First-principles data

r2SCAN ΔSCF on r2SCAN+rVV10 geometries predicts that a C atom (bonded to 3 H, and to Al and 2 Ru of the surface) of intact adsorbed CH3 on bare RuAl (110) substrate (coverage 1.00 per nm²) (remark: not checked against measurements) has a C 1s binding energy shift relative to C bonded to 4 H in gas-phase CH4, with the work function of the adsorbate-free surface added of -2.00 eV, an initial-state C 1s CLS vs C bonded to 4 H in CH4(g), after adding Φ of the adsorbate-free surface of 2.23 eV and a final-state (FS) term of the C 1s CLS (ref. C bound to 4 H in CH4 gas, adsorbate-free surface WF added) of -4.23 eV.
r2SCAN ΔSCF on r2SCAN+rVV10 geometries predicts that a C atom (in C2H4O; bonded to H, O and C, and to C of the surface) of reacted MeCHO (turned into C3H7O (with CH3 from the slab, on Si)) on amorphous SiO2 with 4.1 Si-CH3 per nm² (coverage 0.69 per nm²) (remark: not checked against measurements; one small patch, and a learned potential made the glass; other products may be lower) has a core-level C 1s binding-energy shift (relative to C bonded to H, O and C in gaseous MeCHO) of -2.81 eV, an initial-state part of the C 1s shift (relative to C bonded to H, O and C in gaseous MeCHO) of -1.19 eV and a final-state (screening) part of the C 1s shift (relative to C bonded to H, O and C in gaseous MeCHO) of -1.62 eV.
r2SCAN ΔSCF on r2SCAN+rVV10 geometries gives a C atom (in C7H9; bonded to H and 2 C, and to Ru of the surface; C-C 1.43 to 1.45 Å, C-surface Ru 2.23 Å; one of 3 alike) of the adsorbed product of the step Ru(EtCp)2 → Ru(EtCp)* + EtCp* on (2×2)-O_hcp/Ru(0001) at θ_O = 0.25 (coverage 0.99 per nm²) (remark: not checked against measurements; the product may have lower forms) a C 1s XPS chemical shift vs. C bonded to H, 2 C and Ru in the free Ru(EtCp)2 molecule (non-hydrogen neighbours at 1.43, 1.43 and 2.18 Å), after addition of the work function of the adsorbate-free surface of -0.46 eV, an initial-state part of the C 1s shift (relative to C bonded to H, 2 C and Ru in gaseous Ru(EtCp)2, 1.43, 1.43 and 2.18 Å from its heavy neighbours, after adding the adsorbate-free surface's work function) of 1.87 eV and a final-state (screening) part of the C 1s shift (relative to C bonded to H, 2 C and Ru in gaseous Ru(EtCp)2, 1.43, 1.43 and 2.18 Å from its heavy neighbours, after adding the adsorbate-free surface's work function) of -2.33 eV.
RPBE ΔSCF on r2SCAN+rVV10 geometries gives a C atom (in CH3Cl2Si; bonded to 3 H and Si) of reacted SiMeCl3 (split into CH3Cl2Si (on Co and Si) and Cl (on Co and Si)) on CoSi2(111) (bare, Si-Co-Si termination) (coverage 0.91 per nm²) (remark: not checked against measurements; other products may be lower) a core-level C 1s binding-energy shift (relative to C bonded to 3 H and Si in gaseous SiMeCl3, after adding the adsorbate-free surface's work function) of -1.90 eV.
HSE06 ΔSCF on r2SCAN+rVV10 geometries predicts that a C atom (in C2H6N; bonded to 3 H and N; C-N 1.45 Å) of reacted SiMe2(NMe2)2 (split into C4H12NSi (on Hf and O) and C2H6N (on Hf)) on bare (-111) surface of monoclinic HfO2 (coverage 0.76 per nm²) (remark: not checked against measurements; other products may be lower) has a C 1s core-level binding energy minus that of C bonded to 3 H and one N in SiMe2(NMe2)2(g) of -0.58 eV.
PBEsol ΔSCF on r2SCAN+rVV10 geometries predicts that a C atom (bonded to 3 H and N, and to Mo of the surface) of intact adsorbed Ta(NMe2)5 on adsorbate-free Mo (110) facet (coverage 0.89 per nm²) (remark: not checked against measurements; partly dissociated, with a bond stretched by over 18%; at best metastable, as a reacted form is lower) has a ΔBE(C 1s) vs. C bonded to 3 H and N in Ta(NMe2)5(g), after adding the work function Φ of the adsorbate-free surface of -0.49 eV.
RPBE ΔSCF on r2SCAN+rVV10 geometries predicts that a C atom (bonded to 3 H and In; one of 3 alike) of intact adsorbed InMe3 on TiN(111), with a full layer of O in the places of the next N, and H on one O in three (coverage 1.08 per nm²) (remark: not checked against measurements; an idealized termination; the hole is probably overscreened in this small cell) has a ΔBE(C 1s) vs. C bonded to 3 H and In in InMe3(g) (adsorbate-free surface work function added) of -1.85 eV.
r2SCAN ΔSCF on r2SCAN+rVV10 geometries gives a C atom (bonded to O and Mo; one of 4 alike) of intact adsorbed Mo(CO)6 on bare NiAl (110) substrate (coverage 1.08 per nm²) (remark: not checked against measurements; at best metastable, as a reacted form is lower) a C 1s core-level shift (work function of the adsorbate-free surface added) with respect to C bound to O and Mo in gaseous molybdenum hexacarbonyl of -2.35 eV, an initial-state part of the C 1s shift (relative to C bonded to O and Mo in gaseous hexacarbonylmolybdenum, after adding the adsorbate-free surface's work function) of 0.35 eV and a final-state (screening) part of the C 1s shift (relative to C bonded to O and Mo in gaseous hexacarbonylmolybdenum, after adding the adsorbate-free surface's work function) of -2.70 eV.
r2SCAN ΔSCF on r2SCAN+rVV10 geometries gives a C atom (bonded to H, O and 2 C) of intact adsorbed iPrOH on amorphous Al2O3 with 7.2 OH per nm² (coverage 0.90 per nm²) (remark: not checked against measurements; one small patch, and a learned potential made the glass; the surface is metastable, as it has a lower form) a core-level C 1s binding-energy shift (relative to C bonded to H, O and 2 C in gaseous iPrOH) of 0.30 eV, an initial-state part of the C 1s shift (relative to C bonded to H, O and 2 C in gaseous iPrOH) of 1.27 eV and a final-state (screening) part of the C 1s shift (relative to C bonded to H, O and 2 C in gaseous iPrOH) of -0.97 eV.
r2SCAN ΔSCF on r2SCAN+rVV10 geometries predicts that a C atom (in C2H7AlN; bonded to 2 H, C and Al) of the adsorbed product of the step N-AlEt2* + NH3 → N-AlEt(NH2)* + C2H6 (earlier: AlEt3 monomer binds at N-H and loses Et as C2H6) on AlN(10-10) with one NH2 adsorbed at each top-layer Al site and one H at each top-layer N site (coverage 1.08 per nm²) (remark: not checked against measurements; the product may have lower forms) has a C 1s binding energy minus that of C with bonds to 2 H, C and Al in triethylaluminium vapour of -1.51 eV, an initial-state part of the C 1s shift (relative to C bonded to 2 H, C and Al in gaseous AlEt3) of -0.36 eV and a final-state (screening) part of the C 1s shift (relative to C bonded to 2 H, C and Al in gaseous AlEt3) of -1.15 eV.
r2SCAN ΔSCF on r2SCAN+rVV10 geometries predicts that a C atom (in C3H7Cl2Si; bonded to 2 H, C and Si) of the adsorbed product of the step Si-H* + Si(nPr)Cl3 → Si-Si(nPr)Cl2* + HCl on Si(100)-(2×1), with one H on each dimer atom (coverage 0.85 per nm²) (remark: not checked against measurements; the product may have lower forms) has a core-level C 1s binding-energy shift (relative to C bonded to 2 H, C and Si in gaseous Si(nPr)Cl3) of -1.61 eV, an initial-state part of the C 1s shift (relative to C bonded to 2 H, C and Si in gaseous Si(nPr)Cl3) of -0.18 eV and a final-state (screening) part of the C 1s shift (relative to C bonded to 2 H, C and Si in gaseous Si(nPr)Cl3) of -1.43 eV.
r2SCAN ΔSCF on r2SCAN+rVV10 geometries gives a C atom (bonded to 3 H and Si; one of 3 alike) of intact adsorbed SiMe3(OMe) on clean (010) face of orthorhombic NiSi (Pnma, shortest axis b) (coverage 0.89 per nm²) (remark: not checked against measurements; the thin slab distorts; the surface is metastable, as it has a lower form) a core-level C 1s binding-energy shift (relative to C bonded to 3 H and Si in gaseous SiMe3(OMe), after adding the adsorbate-free surface's work function) of -0.49 eV, an initial-state part of the C 1s shift (relative to C bonded to 3 H and Si in gaseous SiMe3(OMe), after adding the adsorbate-free surface's work function) of 1.66 eV and a final-state (screening) part of the C 1s shift (relative to C bonded to 3 H and Si in gaseous SiMe3(OMe), after adding the adsorbate-free surface's work function) of -2.15 eV.
HSE06 ΔSCF on r2SCAN geometries predicts that interstitial W in 4H-silicon carbide (4H polytype, charge 0, atom: C with 4 Si at 1.87 to 2.02 Å and 1 W at 2.33 Å, 2.3 Å from the defect) (remark: such values missed their lab check) has a C 1s core-level shift relative to the same site in the perfect crystal of 0.46 eV and a C 1s core-level binding energy shift relative to the average over C sites in the perfect crystal of 0.48 eV.
RPBE ΔSCF on r2SCAN+rVV10 geometries predicts that a C atom (in CH; bonded to H, and to 3 Rh of the surface) of reacted CH2 (split into CH (on Rh) and H (on Rh)) on adsorbate-free Rh (111) facet (coverage 1.01 per nm²) (remark: not checked against measurements; other products may be lower) has a C 1s binding energy shift relative to C bonded to 4 H in gas-phase CH4, with the work function of the adsorbate-free surface added of -2.41 eV.